Computed values

## WF6 on hydroxylated wurtzite ZnO (10-10) with 3.0 on-top OH, 3.0 bridging OH and 3.0 co-adsorbed H2O molecules per nm², molecularly adsorbed at 0.75 per nm²
RPBE-D3//r2SCAN+rVV10 results
remark: not checked against measurements; a bond of the surface opens
adsorption energy (negative if bound): -1.05 eV

## H2/Ti(0001), clean surface, molecularly adsorbed at 0.84 per nm²
r2SCAN+rVV10 results
remark: this method missed its lab check; the slab's magnetism is unchecked; the slab's magnetism is probably much exaggerated; at best metastable, as a reacted form is lower in r2SCAN+rVV10
adsorption energy (negative if bound): -0.17 eV

## C2H6 on θ = 0.25 ML O (fcc hollows, 2×2) on Ir(111), molecularly adsorbed at 0.98 per nm²
r2SCAN+rVV10 results
remark: not checked against measurements
adsorption energy (negative if bound): -0.47 eV

## AlH3 on Al/Rh-terminated RhAl(110)
optB88-vdW//rev-vdW-DF2 results
remark: the same calculation in rev-vdW-DF2 missed its lab check
adsorption energy (negative if bound): -3.03 eV
formation energy (against Al(s) and H2(g)): -1.82 eV

## GeCl2 adsorbate on a hydroxylated α-Al2O3(0001) surface with a bridging OH coverage of 15.3 per nm², molecularly adsorbed at 0.73 per nm²
rev-vdW-DF2//r2SCAN+rVV10 results
remark: not checked against measurements
adsorption energy (negative if bound): -1.40 eV

## adsorbed HBr on β-Si3N4(0001) with surface densities of 6.0 nm⁻² NH2 and 6.0 nm⁻² NH, molecularly adsorbed at 0.67 per nm²
r2SCAN+rVV10 results
remark: not checked against measurements; at best metastable, as a reacted form is lower in r2SCAN+rVV10
adsorption energy (negative if bound): -0.19 eV

## Ta(NtBu)(NEtMe)3 adsorbed on α-cristobalite SiO2(101) with 4.9 single silanols per nm², molecularly adsorbed at 0.61 per nm²
RPBE-D3//r2SCAN+rVV10 results
remark: the same calculation in r2SCAN+rVV10 missed its lab check
adsorption energy (negative if bound): -1.14 eV

## AlCl3 adsorbed on Si(111), with one H on each top Si atom, coverage 0.87 per nm², intact
CCSD(T)-corrected RPA+rSE//r2SCAN+rVV10 results
remark: not checked against measurements; counts from the monomer, though the vapour can be largely dimers
adsorption energy (negative if bound): -0.60 eV

## SiH3Cl on Si-terminated CoSi2(111)
RPBE//rev-vdW-DF2 results
remark: the same calculation in rev-vdW-DF2 missed its lab check
adsorption energy (negative if bound): 0.14 eV
formation energy (against SiH4(g), HCl(g) and H2(g)): -0.54 eV

## C2H4 adsorbed on a bare anatase TiO2(101) slab, molecularly adsorbed at 0.86 per nm²
r2SCAN+rVV10 results
adsorption energy (negative if bound): -0.58 eV

## HF adsorbed on GaAs(100)-(2×2), ending in As-S pairs, molecularly adsorbed at 0.78 per nm²
ωB97M-V//r2SCAN+rVV10 results
remark: not checked against measurements
adsorption energy (negative if bound): -0.36 eV

## SiH3(NMe2) adsorbed on hydroxylated monoclinic ZrO2(-111), with 4.5 bridging OH per nm², molecularly adsorbed at 0.75 per nm²
r2SCAN+rVV10 results
remark: not checked against measurements; a bond of the surface opens
adsorption energy (negative if bound): -1.89 eV

## SF6 adsorbed on fluorinated monoclinic HfO2(001) with 7.6 bridging F per nm², molecularly adsorbed at 0.95 per nm²
r2SCAN+rVV10 in VASP results
remark: not checked against measurements; one of several forms of this termination; the surface is metastable, as it has a lower form
adsorption energy (negative if bound): -0.43 eV

## pyridine adsorbed on 4H-SiC(0001), with one H on each top Si atom, coverage 1.02 per nm², intact
RPBE-D3//r2SCAN+rVV10 results
remark: not checked against measurements
adsorption energy (negative if bound): -0.35 eV

## atomic Cl adsorbed on Al/Sc-terminated Al3Sc(111) precovered with 8.6 Cl per nm², 1.16 nm² cell
r2SCAN+rVV10//rev-vdW-DF2 results
remark: the same calculation in rev-vdW-DF2 missed its lab check on clean surfaces
adsorption energy (negative if bound): -3.70 eV
change in adsorption energy from the clean surface (positive if weaker): 0.37 eV

## AlH3 on Al/Ni-terminated NiAl(110)
optB88-vdW//rev-vdW-DF2 results
remark: the same calculation in rev-vdW-DF2 missed its lab check
adsorption energy (negative if bound): -2.01 eV
formation energy (against Al(s) and H2(g)): -0.81 eV